First-principles data

Formula; Case; Theory; Remark; ⁸⁹Y isotropic hyperfine coupling constant [MHz]; Axial component b of the ⁸⁹Y hyperfine tensor (where A∥ = a + 2b) [MHz]
cubic yttrium sesquioxide; substitutional zinc impurity at the yttrium site, charge 0, spin 1/2, on the Y site with 6 O at a mean 2.28 Å, about C1 symmetry, nucleus: Y with 6 O at 2.23 to 2.37 Å, 2.37 Å from the atom with the most spin; PBEsol on HSE06 geometries; "a lower, rearranged state exists; the isotropic part lacks core polarization"; 4.01; 0.08